| Formula | Space group | System | lab value | Theory | Remark | Result |
|---|---|---|---|---|---|---|
| CrIr | P4/mmm | (110) surface, 5.6 Å film | - | PBEsol+SOC | doubtful | max. atomic spin moment m_s 2.319 μ_B; maximum absolute local orbital moment 0.080 μ_B |
| CoPt2 | I41/amd | (110) surface, 6.7 Å film | - | r2SCAN | - | E_vac − E_F 4.82 eV |
| AlHfIr2Sr | No. 119 | V_{Hf}×, 25-atom cell, μ_i = μ_i(pure element) | - | r2SCAN | - | defect formation energy 3.26 eV |
| Ni2TaTe3 | No. 11 | 2D slab, 2-layer | - | LDA | - | DOS within ~0.2 eV of E_F 0.506 states/eV per atom |
| Ta3Nb2Mo | Cmmm | - | - | PET-OMAD-S (machine-learned potential) | - | B_0 174 GPa |
| FePt2 | I4/mmm | (110) surface, 9.6 Å film | - | HSEsol | - | total magnetic moment per atom 1.39 μB/atom |
| Bi2Cl7Tl | No. 2 | In_{Tl}, on 1 of 4 sublattice sites | - | HISS+SOC | - | computed max. energy gap near E_F 3.430 eV; computed ε(lowest unoccupied) − ε(highest occupied) 3.430 eV |
| Bi3GaO6 | No. 14 | N_{O} (site 2 of 3), on 1 of 24 sublattice sites | - | PBEsol | doubtful: a label or description may not fit the structure that was computed | avg. dopant–NN distance 2.244 angstrom |
| AsMnO8Y2 | No. 119 | (100) face, 10.6 Å slab | - | r2SCAN | - | E_vac − E_VBM 6.39 eV |
| La2Pt2Mg | P4/mbm | - | - | PBEsol | - | DOS within ~0.4 eV of E_F 0.702 states/eV per atom |
| AlF6Fr2Li | No. 164 | V_{F}×, periodic cell with 30 atoms | - | PBEsol | - | total magnetic moment per cell 1 μ_B; max. atomic spin moment m_s 0.056 μ_B |
| C4Ge3Si | No. 8 | Sn_{C} (site 3 of 3), on 1 of 16 sublattice sites | - | vdW-DF3-opt2 | doubtful: it includes the strain energy of another functional's geometry | substitution energy E_sub 2.35 eV |
| NbSe6Te2W3 | No. 6 | Te_{Se}× (site 3 of 6), periodic cell with 24 atoms | - | r2SCAN | doubtful: the cells may differ in a second way, such as a distortion that only some of them made, so their differences needn't come from the stated change | DOS within ~0.4 eV of E_F 0.265 states/eV per atom |
| niobium(II) oxide | No. 221 | Si_{Nb}, on 1 of 12 sublattice sites | - | PBEsol | doubtful | substitution energy E_sub 2.42 eV |
| As3BGa2 | No. 119 | (100) face, 9.4 Å slab | - | PBEsol | doubtful | E_vac − E_F 4.64 eV |
| Co2RuSc3Sn3 | No. 189 | As_{Sn}, on 1 of 9 sublattice sites | - | HSE06 | doubtful: it includes the strain energy of another functional's geometry | substitution energy E_sub -2.08 eV |
| Cl6KRb2Rh | No. 164 | - | - | rev-vdW-DF2 | - | computed band-gap energy 1.66 eV |
| Ga3LaN6Y2 | No. 5 | - | - | HSE06 | - | E_form -1.05 eV per atom |
| BiLaTeY | No. 160 | - | - | optB88-vdW | - | DOS within ~0.4 eV of E_F 0.522 states/eV per atom |
| Ga2GePd8 | No. 71 | (010) face, 10.5 Å slab | - | PBEsol | - | DOS within ~0.2 eV of E_F 0.448 states/eV per atom |
| CdSnTe4Zn2 | No. 82 | Ga_{Cd}, on 1 of 4 sublattice sites | - | PBEsol | doubtful | substitution energy E_sub 0.76 eV |
| Ge13SiSn2 | No. 8 | V_{Ge}× (site 11 of 13), periodic cell with 32 atoms | - | AM05 | - | DOS within ~0.4 eV of E_F 0.171 states/eV per atom |
| Ge2IrMgSr | No. 119 | - | - | vdW-DF2 | - | DOS within ~0.4 eV of E_F 0.553 states/eV per atom |
| AlN | Fm-3m | Ag substituting for Al, 1 in 27 | - | GAM | - | substitution energy E_sub 7.29 eV |
| A15 Cr3Ir | - | Ru_{Cr}, on 1 of 24 sublattice sites | - | PBEsol | - | DOS within ~0.4 eV of E_F 1.302 states/eV per atom |
| BrCl2RbSr | No. 127 | (101) face, 4.7 Å slab | - | LDA | doubtful: it includes the strain energy of another functional's geometry | surface energy per unit area 0.36 J/m^2 |
| AsFrLi2 | No. 59 | (010) face, 7.0 Å slab | - | HSE06 | - | E_vac − E_VBM 2.99 eV |
| CoIrSiTi | No. 216 | Ge_{Si}, on 1 of 8 sublattice sites | - | MACE-MPA-0+D3(BJ) (machine-learned potential) | not the ground state | substitution energy E_sub 0.68 eV |
| C2UW | No. 62 | (001) face, 16.5 Å slab | - | SCAN+rVV10 | - | E_vac − E_F 4.92 eV |
| MoS4V | - | neutral vanadium-on-Mo antisite in a sheet, periodic cell with 36 atoms | - | N12 | - | E_vac − E_F 5.88 eV |
| body-centered cubic elemental tantalum | - | (001) face, 4.9 Å slab | work function 4.15 eV (single crystal, (001) face) | r2SCAN+SOC | - | E_vac − E_F 3.73 eV |
| PbTe3 | No. 129 | Cl_{Te} (next to 6 Te), on 1 of 24 sublattice sites | - | r2SCAN+rVV10+SOC | - | DOS within ~0.4 eV of E_F 0.430 states/eV per atom |